Computed values

Within LDA, ZnAgCu in I4mm is found to have a density of states within about 0.2 eV of the Fermi level of 0.281 states/eV per atom and a mean Fermi velocity of 11.14 10⁵ m/s.
Within WC, LaNiZn4 in P-6m2 is found to have a density of states within about 0.2 eV of the Fermi level of 0.585 states/eV per atom.
Within PBEsol, B19 TiPd in Pmma (+1.12% shear strain between [001] and [100]) is found to have a density of states within about 0.2 eV of the Fermi level of 1.177 states/eV per atom, a mean Fermi velocity of 2.965 10⁵ m/s, an energy relative to the unstrained cell of 0.190 meV/atom and a shear stress of 0.405 GPa.
Within SCAN+rVV10, AuPd in P-6m2 (in the PtPd lattice) is found to have a density of states within about 0.2 eV of the Fermi level of 0.527 states/eV per atom and a mean Fermi velocity of 6.347 10⁵ m/s.
Ag4SnBi in P4/mmm was studied in AM05, where its density of states within about 0.2 eV of the Fermi level equals 0.364 states/eV per atom.
VFeRhPt in Pmmm (-0.5% [001] uniaxial strain) was studied in PBEsol (remark: doubtful), where its density of states within about 0.2 eV of the Fermi level equals 0.580 states/eV per atom, its mean Fermi velocity equals 3.564 10⁵ m/s, its spin polarisation near the Fermi level equals -48.45 %, its largest spin moment on one atom equals 2.485 μB, its energy relative to the unstrained cell equals 0.262 meV/atom and its uniaxial stress, positive in tension equals -1.240 GPa.
Within r²SCAN, Ga2AlPSb2 in P3m1 (uniaxial strain ∥ [1-100]: +1.5%, transverse dimensions constant) is found to have a density of states within about 0.2 eV of the Fermi level of 0.028 states/eV per atom, an energy relative to the unstrained cell of 2.004 meV/atom and a uniaxial stress, positive in tension of 1.611 GPa.
Within TM, Ti2CuAl3 in R-3m (under biaxial strain of +2.25% in the (11-20) plane) is found to have a density of states within about 0.2 eV of the Fermi level of 0.823 states/eV per atom, a spin polarisation near the Fermi level of -13.56 %, a largest spin moment on one atom of 0.328 μB, an energy relative to the unstrained cell of 13.06 meV/atom and a mean in-plane stress, positive in tension of 6.396 GPa.